Computed values

Calculations on Sc2CuAg (No. 225) with PW91 (remark: doubtful: it includes the strain energy of another functional's geometry) yield a mixing enthalpy with respect to Pm-3m ScAg and Pm-3m ScCu of 24.49 meV/atom.